orthorhombic WNbTa [Fmm2] by DFT (r2SCAN) → V/N 17.2 Å^3/atom